DFT results

Compound; Case; Method; Remark; Result
bare Ru(0001); "reaction CoCp2 → C10H9Co* + H* (by C-H scission; CoCp2 = bis(cyclopentadienyl)cobalt) at a full inhibitor layer of butanethiol (bound by BuSH → C4H9S* + ½ H2; 5.7 per nm²), 1.57 nm² cell, gas at 10 Pa"; transition-state theory on r2SCAN+rVV10; "not checked against measurements; a structure isn't fully relaxed; from a constrained structure, not a true saddle; the final products' energy is unknown; the inhibitors move aside, over an unknown barrier; with estimated vibrations"; "log10 of the net turnover frequency in s⁻¹ at 150 °C, neglecting competing reactions -49.7; log10 of the net turnover frequency in s⁻¹ at 250 °C, neglecting competing reactions -40.3; log10 of the net turnover frequency in s⁻¹ at 350 °C, neglecting competing reactions -34.0"
clean tungsten (110) surface; "reaction C9H13O3Si* + H2 → SiPh(OMe)3 + H* at a full inhibitor layer of trimethoxy(phenyl)silane (bound by SiPh(OMe)3 → SiC9H13O3* + ½ H2; 1.3 per nm²), at a gas pressure of 10 Pa, in a 1.48 nm² simulation cell"; transition-state theory on optB88-vdW//r2SCAN+rVV10; "r2SCAN+rVV10 missed its lab check on layers' densities and losses; some of the layer's molecules broke further as it was packed"; "Arrhenius activation energy referenced to the adsorbed state at 250 °C 0.52 eV; log10 of the rate constant from the adsorbed state in s⁻¹ at 250 °C 6.6; log10(k_rev/s⁻¹) at 250 °C -0.8; Ea for desorption of the gaseous product (Arrhenius, 250 °C) 3.36 eV; base-10 logarithm of the product desorption rate constant in s⁻¹ at 250 °C -9.8; log10 of the reaction probability per impingement at T = 250 °C -15.1"
methyl-functionalized amorphous SiO₂ (model of SiOCH) with 2.8 Si-CH₃/nm² and 1.4 OH/nm²; reaction O-H* + Cu(hfac)2 → O-Cu(hfac)* + Hhfac (Cu(hfac)2 = bis(hexafluoroacetylacetonato)copper), at a gas pressure of 10 Pa, in a 2.90 nm² simulation cell; transition-state theory on r2SCAN+rVV10; "this method missed its lab check on sticking probabilities; one patch of a glass that a learned potential made; the slab may have a lower form"; "Arrhenius activation energy referenced to the adsorbed state at 250 °C 1.29 eV; log10 of the pre-exponential factor for the reaction from the adsorbed state in s⁻¹ at 250 °C 12.7; log10 of the rate constant from the adsorbed state in s⁻¹ at 250 °C 0.3; log10 of the reaction probability per impingement at T = 250 °C -7.3"
amorphous InGaZnO4 with 6.9 OH per nm²; "reaction Ru(dmbd)(CO)3 → RuC9H10O3* (in which its C bonds to the surface's O; Ru(dmbd)(CO)3 = tricarbonyl(2,3-dimethylbutadiene)ruthenium), 1.16 nm² cell, gas at 10 Pa"; transition-state theory on r2SCAN+rVV10; "this method missed its lab check on sticking probabilities; one patch of a glass that a learned potential made; the product can fall back, so it assumes a further step that takes 1 s; the slab has a lower form; with estimated vibrations"; "log10 of the net turnover frequency in s⁻¹ at 150 °C, neglecting competing reactions -8.2; log10 of the net turnover frequency in s⁻¹ at 250 °C, neglecting competing reactions -9.6; log10 of the net turnover frequency in s⁻¹ at 350 °C, neglecting competing reactions -10.5; log10 of the net turnover frequency in s⁻¹ at 450 °C, neglecting competing reactions -11.2"
amorphous MoO3 with 4.1 OH per nm² (a model of molybdenum's native oxide), carrying the product of O-H* + Ru(C6H6)(chd) → O-Ru(C6H6)(chd·H)*; reaction Ru(C6H6)(chd·H)* + H2 → Ru(chd·H)(H2)* + C6H6, 1.46 nm² cell; rev-vdW-DF2//r2SCAN+rVV10; "not checked against measurements; a lower path may exist; from a constrained structure, not a true saddle; its electronic state is in doubt; one patch of a glass that a learned potential made; the precursor's own reaction is doubtful"; "energy barrier with respect to the adsorbed state 1.46 eV; apparent barrier (transition state vs. separated reactants) 1.34 eV"
a-HfO₂ with a surface OH coverage of 6.7 per nm²; "reaction O-H* + Hf(NEtMe)4 → O-Hf(NEtMe)3* + HNEtMe (Hf(NEtMe)4 = tetrakis(ethylmethylamido)hafnium) at a full inhibitor layer of bis(dimethylamino)dimethylsilane (bound by SiMe2(NMe2)2 + H* → SiC4H12N* + C2H7N; 1.7 per nm²), at a gas pressure of 10 Pa, in a 1.19 nm² simulation cell"; transition-state theory on ωB97M-V//r2SCAN+rVV10; "not checked against measurements; a surface atom is drawn up, over an unknown barrier; one patch of a glass that a learned potential made; with estimated vibrations"; base-10 logarithm of the product desorption rate constant in s⁻¹ at 250 °C 12.3
bare TiN(100); "tricarbonyl(trimethylenemethane)ruthenium adsorbed on a full inhibitor layer of 2,2,6,6-tetramethyl-3,5-heptanedione (enol) (bound by Hthd → C11H19O2* + ½ H2; 1.7 per nm²), less one molecule per cell,, 1.78 nm² cell"; transition-state theory on r2SCAN+rVV10; "not checked against measurements; its electronic state is in doubt; with estimated vibrations"; "activation energy of non-dissociative desorption at 250 °C (Arrhenius) 1.51 eV; log10 of the prefactor of molecular desorption in s⁻¹ at 250 °C 19.7; log10(k_des/s⁻¹) for molecular desorption at 150 °C 1.6; log10(k_des/s⁻¹) for molecular desorption at 250 °C 5.1; log10(k_des/s⁻¹) for molecular desorption at 350 °C 7.4"
hydroxylated hexagonal La2O3(0001), with 10.0 OH per nm²; "reaction Ru(tmm)(CO)3 → RuC7H6O3* (in which the surface's O-H bond parts; Ru(tmm)(CO)3 = tricarbonyl(trimethylenemethane)ruthenium) at a full inhibitor layer of butanethiol (bound by BuSH + OH* → C4H9S* + H2O; 5.8 per nm²), less one molecule per cell,, 1.20 nm² cell"; optB88-vdW//r2SCAN+rVV10; "not checked against measurements; a higher saddle may lie on the way; an unconfirmed saddle; the slab has a lower form; the surface has many forms, and lower ones may exist"; "apparent barrier (transition state vs. separated reactants) 1.59 eV; energy barrier with respect to the adsorbed state 2.45 eV; transition-state energy difference between the inhibited and uninhibited surfaces (inhibited − uninhibited, each at its best site) 1.81 eV"
bare amorphous Al₂O₃ surface; reaction Ru(dmbd)(CO)3 → Ru(dmbd)(CO)2* + CO (Ru(dmbd)(CO)3 = tricarbonyl(2,3-dimethylbutadiene)ruthenium), at a gas pressure of 10 Pa, in a 1.11 nm² simulation cell; transition-state theory on rev-vdW-DF2//r2SCAN+rVV10; "this method missed its lab check on sticking probabilities; one patch of a glass that a learned potential made"; "Arrhenius activation energy referenced to the adsorbed state at 250 °C 1.10 eV; log10 of the rate constant from the adsorbed state in s⁻¹ at 250 °C 2.9; log10(k_rev/s⁻¹) at 250 °C 10.9; log10 of the reaction probability per impingement at T = 250 °C -7.3"
clean copper (111) surface; "reaction [C4H9S]* + Ru(EtCp)(NC4H4) → EtCp* + [C4H9S]Ru(NC4H4) (Ru(EtCp)(NC4H4) = (ethylcyclopentadienyl)(pyrrolyl)ruthenium) at a full inhibitor layer of butanethiol (bound by BuSH → C4H9S* + ½ H2; 6.1 per nm²), A = 1.48 nm² per cell"; r2SCAN+rVV10; "not checked against measurements; a structure isn't fully relaxed; a surface atom is drawn up, over an unknown barrier; an inhibitor lifts off the surface, over an unknown barrier; from a constrained structure, not a true saddle"; "apparent barrier (transition state vs. separated reactants) 4.85 eV; energy barrier with respect to the adsorbed state 5.24 eV"
bare cubic TaN(100), distorted; reaction Ta(NMe2)5 → Ta(NMe2)4* + NMe2* (Ta(NMe2)5 = pentakis(dimethylamido)tantalum), 1.54 nm² cell; RPBE//r2SCAN+rVV10; "r2SCAN+rVV10 missed its lab check on barriers; a higher saddle may lie on the way; a structure isn't fully relaxed; its electronic state is in doubt; the adsorbed molecule has a nearly broken bond; the ideal slab's distortion is peculiar to this cell; the saddle covers only part of the step; the saddle may be that of another motion"; energy barrier with respect to the adsorbed state 0.28 eV
clean iridium (111) surface; "bis(ethylcyclopentadienyl)ruthenium adsorbed on a full inhibitor layer of aniline (bound by aniline → aniline*; 1.3 per nm²), less one molecule per cell,, A = 1.59 nm² per cell"; transition-state theory on optB88-vdW//r2SCAN+rVV10; "not checked against measurements; with estimated vibrations"; "activation energy of non-dissociative desorption at 250 °C (Arrhenius) 1.20 eV; log10(k_des/s⁻¹) for molecular desorption at 150 °C 3.9; log10(k_des/s⁻¹) for molecular desorption at 250 °C 6.7; log10(k_des/s⁻¹) for molecular desorption at 350 °C 8.5"
NH₂/NH₃-terminated AlN(0001), with NH₂ on 3/4 and NH₃ on 1/4 of the topmost Al atoms; reaction N-H* + Si(nPr)(OMe)3 → N-Si(nPr)(OMe)2* + MeOH (Si(nPr)(OMe)3 = trimethoxy(propyl)silane), A = 1.00 nm² per cell; r2SCAN+rVV10; "this method missed its lab check on barriers; a higher saddle may lie on the way; an unconfirmed saddle; the polar slab has an unscreened field"; "energy barrier with respect to the adsorbed state 2.04 eV; apparent barrier (transition state vs. separated reactants) 1.21 eV"
clean TiSi₂(001) with the C54 structure; "reaction C4H12NSi* → CH3* + C3H9NSi* at a full inhibitor layer of bis(dimethylamino)dimethylsilane (bound by SiMe2(NMe2)2 → SiC4H12N* + C2H6N*; 1.3 per nm²), A = 1.57 nm² per cell"; optB88-vdW//r2SCAN+rVV10; "r2SCAN+rVV10 missed its lab check on layers' densities and losses; the slab has a lower form"; ΔE‡ 1.07 eV
a-Si₃N₄ slab terminated by NH₂ (4.3 nm⁻²) and NH (4.3 nm⁻²); reaction N-H* + NiCp2 → N-Ni(C5H5)* + CpH (NiCp2 = bis(cyclopentadienyl)nickel), A = 1.16 nm² per cell; ωB97M-V//r2SCAN+rVV10; "not checked against measurements; its edge-sharing tetrahedra may be unusually reactive; one patch of a glass that a learned potential made; the slab has a lower form"; "E(adsorbed products) − E(separated reactants) 0.38 eV; energy of the separated products relative to the separated reactants 0.75 eV; E(separated products) − E(separated reactants), with the surface annealed 0.47 eV; desorption energy E_des of the gas-phase product 0.37 eV"
amorphous Ta2O5 with 4.7 OH per nm², carrying the product of O-H* + MoOF4 → O-MoOF3* + HF; H2 adsorbed, 1.27 nm² cell, gas at 10 Pa; transition-state theory on HSE06-D3(BJ)//r2SCAN+rVV10; "not checked against measurements; one patch of a glass that a learned potential made; the precursor's own reaction is doubtful; the slab has a lower form"; log10 of the equilibrium site occupancy (fraction of sites) by the intact molecule at 250 °C, neglecting reactions -7.0